Within r2SCAN+rVV10, a single Cu adatom on the W(110) surface whose outermost layer is one-quarter Zr (remark: the added element's arrangement is assumed) is found to have a shortest distance to an W atom at the transition state of the lowest-barrier hop of 2.38 Å, a vertical distance above the clean surface's outermost atom at the saddle of the minimum-barrier hop of 1.90 Å, a net atomic charge from Bader analysis at the saddle of the easiest hop of -0.27 e and a magnitude of the adatom's Hirshfeld magnetic moment (spin only) at the easiest hop's transition state of 0.00 Bohr magnetons.